We ran r²SCAN on AlMgBa (space group I4/mmm, no. 139) and found that its width of hyperbolic range is 0.00 eV and its mean interband ε2 from 800 to 2500 nm is 24.